DFT results

1. Pb$_{3}$Ir$_{2}$ (P$\bar{3}$m1, no. 164): optB88-vdW density of states within about 0.4 eV of the Fermi energy 0.558 states/eV per atom
2. AlS (I4/mmm): DFT (PBEsol) atomic volume 17.1 Å³ per atom